A C atom (in C2H6N; bonded to 3 H and N; one of 4 alike) of reacted Sn(NMe2)4 (split into C4H12N2Sn (on W) and 2 × C2H6N (on W)) on bare W(110) surface (adsorbate coverage of 0.88 per nm²) was studied in PBEsol ΔSCF on r²SCAN+rVV10 geometries (remark: not checked against measurements; other products may be lower), where its C 1s BE shift vs. C bonded to 3 H and N in Sn(NMe2)4(g) (WF of adsorbate-free surface added) equals -0.70 eV.

Within r²SCAN-D4//ωB97X-D3(BJ), the gas-phase dissociative ionization e⁻ + NI2 → NI + I⁺ + 2 e⁻ (remark: not checked against measurements) is found to have a thermochemical onset at 0 K of 11.66 eV.

Within HSE06 on r²SCAN geometries, a Ga atom (bonded to 4 O; 2.95 Å from the defect) at an O vacancy (charge +2; the missing O was bonded to 2 Ga and 1 Zn; nearest metals Zn at 2.6 Å, Ga at 2.9 Å, Ga at 3.0 Å, Ga at 3.1 Å and Ga at 3.2 Å) in amorphous gallium zinc oxide with an atomic Ga:Zn ratio of 2:1 (remark: such values missed their lab check; a learned potential made the glass) is found to have a C_Q (e²qQ/h) of ⁷¹Ga of -31.0 MHz.

Within scalar-relativistic LDA, a single gas-phase pair of neutral F and Sr atoms (lowest-lying state found, measured from the free-atom dissociation limit) (remark: not checked against measurements) is found to have a two-body interaction energy at 0.15 Å separation of 11253.7 eV, a two-body interaction energy at 0.2 Å separation of 6595.3 eV, a two-body interaction energy at 0.25 Å separation of 4181.8 eV, a two-body interaction energy at 0.3 Å separation of 2747.2 eV, a two-body interaction energy at 0.35 Å separation of 1869.0 eV and a two-body interaction energy at 0.4 Å separation of 1315.6 eV.

orthorhombic PdY in Cmcm, No. 63 was studied in r²SCAN + spin-orbit coupling (remark: not checked against measurements), where its square of the intraband plasma energy along the a axis equals 22.4 eV², its bb component of the squared intraband plasma frequency, (ħω_p,bb)² equals 13.0 eV² and its c-axis Drude plasma energy squared equals 31.7 eV².

Within r²SCAN molecular dynamics, one impact of a neutral 5 eV F atom on bare m-HfO$_2$(-111) surface (incident along the normal, aimed at a point 0.1 Å from the highest Hf atom, on a line that passes 1.69 Å from O at the top and 0.10 Å from Hf 0.9 Å below the top, slab at 0 K, depths below the host's highest atom, negative above it) (remark: one trajectory, not a mean) is found to have a depth of the incident particle at 49.2 fs of -1.29 Å, a depth of the incident particle at 60.7 fs of -1.91 Å and a depth of the incident particle at 74.4 fs of -2.53 Å.

Within HSE06 ΔSCF, a Si atom (bonded to 1 H at 1.48 Å and 4 O at 1.69 to 1.81 Å; bonded to the added H; 2.6 Å into the amorphous SiO2 from the interface) at interstitial H (charge -1; 3.8 Å into the amorphous SiO2 from the interface) in a stack of model structure 2 for the SiO$_2$-on-Si(001) system (remark: atoms' shifts narrowly missed their lab check; one small model of the interface; the frozen core made Si's shifts 12% too large in test molecules) is found to have a Si 2p core-level shift relative to the same atom in the defect-free structure of -2.13 eV.

gaseous MoCpMe(CO)⁻ (doublet, anion of: carbonyl(cyclopentadienyl)(methyl)molybdenum) was studied in ωB97X-D3(BJ), where its ZPE equals 3.456 eV.

Within DFT (r2SCAN), interstitial nitrogen in a stack of amorphous Al$_2$O$_3$ sandwiched between Mo(110) electrodes (N = 8.9×10¹³ cm⁻², 1.3 Å from the electrode's outermost plane at interface 1) (remark: one site in one model; only its sign was checked against measurements) is found to have an electron injection barrier shift (positive = EWF increase) of -0.08 eV.

Within DFT (r2SCAN), an In atom (bonded to 6 O; 3.50 Å from the defect) at interstitial H (charge -1; as H on metal; nearest metals Zn at 1.6 Å, In at 1.9 Å, In at 2.9 Å, Zn at 3.1 Å and In at 3.5 Å) in amorphous In-Zn oxide (In:Zn = 5:1) (remark: such values missed their lab check, which had only other elements; a learned potential made the glass; usually not the lowest form at this charge) is found to have a ¹¹⁵In nuclear quadrupole coupling constant (C_Q) of 255 MHz and an EFG asymmetry parameter η of 0.43.

Within RPBE on r²SCAN geometries, interstitial copper (Cu$_\text{i}$) in orthorhombic NiSi (nickel monosilicide) in Pnma, No. 62 (remark: not checked against measurements; it pushes an atom of Ni off its site) is found to have a heat of solution of Cu from bulk copper of 1.65 eV.

The reaction O-H* + MoO2Br2 → O-MoO2Br* + HBr on amorphous SiO2 with 4.1 OH per nm² (1.45 nm² cell) was studied in r²SCAN+rVV10 (remark: one patch of a glass that a learned potential made; the slab has a lower form), where its H–Br separation at the saddle point for the bond that forms equals 1.75 Å, its Mo–O separation at the saddle point for the bond that forms equals 2.05 Å, its d$_{TS}$(O–H) of the bond cleaved in the reaction equals 1.15 Å, its d$_{TS}$(Mo–Br) of the bond cleaved in the reaction equals 3.64 Å, its minimum possible magnitude of the transition state's imaginary frequency equals 38 cm⁻¹ and its ZPE correction to the transition-state energy, relative to the separated reactants equals -0.10 eV.

Within RPBE on rescaled rev-vdW-DF2 geometries, F in place of one N atom 2.4 Å below the N-terminated ε-TaN(10-11) surface (remark: the same calculation in rev-vdW-DF2 missed its lab check on pure metals; magnetic, but relaxed without spin; metastable, as the impurity lies over 1 eV lower away from the site) is found to have a substitution energy (F taken from gaseous HF minus ½ H2, N returned to gaseous NH3 minus 3/2 H2) of 3.28 eV and an E$_{segr}$ from a like site at 4.8 Å depth to this site (negative if exothermic) of -0.27 eV.

an O-site vacancy at the (010)-plane 180° domain wall in Pca2₁ orthorhombic Hf$_{0.5}$Zr$_{0.5}$O$_2$ (Pbca-like wall with tetragonal mode reversed and polar layers in registry, layered cation order along c, q = 0, defect at (0.25, 0.25, 0.25) in the nonpolar parent cell, 4-fold coordinated O site, one defect per 53 Å² of wall, wall motion with O passing through the cation plane) was studied in r²SCAN on r²SCAN+rVV10 geometries (remark: not checked against measurements), where its E$_a$ for the wall step through the defect, easier direction equals 0.822 eV, its barrier to the wall stepping through the defect in the less favourable direction equals 0.823 eV, its overall energy barrier for the domain wall to pass the defect, easier direction equals 0.822 eV, its overall migration barrier of the domain wall past the defect in the harder direction equals 0.823 eV and its pristine-wall migration barrier for the same area of wall equals 0.774 eV.

Within r²SCAN+rVV10, the band of the rock of NH2 bonded to Hf and Si (mixed with the twist of NH2 bonded to Hf and Si; one mode per cell) at the reacting site after the step N-H* + Hf(OMe)4 → N-Hf(OMe)3* + MeOH on (0001) face of beta-Si$_3$N$_4$ carrying 6.0 NH$_2$ sites and 6.0 NH sites per nm² (cell covering 1.5 square nanometres) (remark: not checked against measurements; the product may have lower forms; less sure, as it couples to atoms that were held) is found to have an out-of-plane IR intensity per cell of 2.7 km/mol.

Cobalt on the germanium site (CoGe) in alpha-germanium monotelluride in R3m, No. 160 was studied in r²SCAN+rVV10, where its QTAIM charge of the Co atom with the defect in the 0 charge state equals 0.61 e, its QTAIM charge of the Co atom with the defect in the -1 charge state equals 0.39 e and its QTAIM charge of the Co atom with the defect in the -3 charge state equals -0.18 e.

Within detailed balance with unit sticking on rev-vdW-DF2, SiI$_2$ on Cu(111) (remark: this method missed its lab check on binding energies; some starts fell apart, so it may be short-lived) is found to have a log10 of the desorption rate constant in s⁻¹ at 200 °C of -6.3, a log10 of the desorption rate constant in s⁻¹ at 300 °C of -2.3 and a log10 of the desorption rate constant in s⁻¹ at 400 °C of 0.5.

Within r²SCAN+rVV10//rev-vdW-DF2, the surface reaction CCN_ads → C2_ads + N_ads on single-crystal Ru(10-15) (remark: the same calculation in rev-vdW-DF2 missed its lab check) is found to have an activation energy (E$_a$) relative to the adsorbed reactant state of 1.57 eV.

atomic F adsorbed on fluorinated hexagonal La2O3(0001), with 15.0 F per nm² (0.83 adsorbates per nm²) was studied in HSE06-D3//r²SCAN+rVV10 (remark: not checked against measurements; one of several forms of this termination; the surface is metastable, as it has a lower form; a bond of the surface opens), where its ΔE$_{ads}$ (negative means binding) equals -2.63 eV and its binding energy relative to ½ F$_2$ (negative = more stable than ½ F$_2$) equals -1.86 eV.

Within DFT (r2SCAN), ruthenium on the aluminum site (RuAl) in corundum (aluminum oxide) (charge -1, atom: Al with 6 O at 1.80 to 2.00 Å, 3.3 Å from the defect) is found to have a ground-state Bader charge of Al of 2.51 e and a change in Al Bader charge relative to the perfect crystal of 0.00 e.

Li on Zr's site in monoclinic ZrO2 in P21/c (net spin 1 μB at charge -2 and 0 μB at charge -3) was studied in hybrid DFT (HSE06) (remark: one charge is never the lowest (negative U)), where its generalized coordinate change ΔQ, charge states -2/-3 equals 2.45 amu^½ Å and its largest atomic displacement between the -2 and -3 charge states equals 0.29 Å.

Within DFT-PBEsol, Al5 cluster on Rh(111) (lowest-energy structure found, unreacted with the surface) (remark: the same calculation in r2SCAN+rVV10 missed its lab check; a larger cell may hold a lower, longer shape) is found to have a binding energy per atom relative to isolated adatoms (positive = bound) of 0.18 eV, an E$_{detach}$ (one atom to an isolated adatom) of 0.32 eV, an energy per metal atom referenced to the bulk phase of the metal of -1.13 eV, an E$_b$ = (E$_{slab}$ + n E$_{atom}$ − E$_{cluster}$/slab)/n of 4.94 eV and a ΔE of fission into supported clusters of size 3 and 2 of 0.37 eV.

Within DFT (r2SCAN), zinc-blende-type ZnO alloyed with Be at a cation fraction of 50% (zero stress, one Zn$_{24}$Be$_{24}$O$_{48}$ special quasirandom structure (SQS)) (remark: the same calculation in HSE06 missed its lab check) is found to have a calculated E$_{gap}$ (counting any defect levels) of 2.97 eV.

single Mn atom on freestanding pristine monolayer 1H-WS$_2$ (at its final position after adsorption) was studied in r²SCAN+rVV10 (remark: this method missed its lab check), where its atom–sheet distance, measured from the sheet's mid-plane equals 3.24 Å.